Ca3In2P4 in Pnnm by DFT (r2SCAN) => B/G ratio 1.51, longitudinal sound velocity 5.34 km s⁻¹, shear sound velocity 3.17 km s⁻¹, vm 3.51 km s⁻¹, Debye temperature TD 362 K, amorphous limit of the lattice thermal conductivity 0.78 W m-1 K-1
Li2YAcTe4 in P2/m by r²SCAN+rVV10 => electron DOS effective mass 0.60 m₀, CB effective density of states at room temperature 1.2e+19 per cm³, energy difference between the first and second conduction bands 0.10 eV, effective mass of holes 0.63 m₀, hole DOS effective mass 1.3 m₀, valence band effective density of states Nv at room temperature 3.5e+19 per cm³